First-principles data

orthorhombic Bi2Sr2Se5(100) surface [Pnma], slab: large | the study of adsorption in HSE06 (starting from r²SCAN+rVV10's structures) | adsorption energy E_ads of CO calculated with the HSE06 hybrid functional: -0.25 eV
GdAg3Br6 [C2], (10-1) surface | the study of adsorption in HSE06 (starting from r²SCAN+rVV10's structures) | adsorption energy E_ads of CO calculated with the HSE06 hybrid functional: -0.305 eV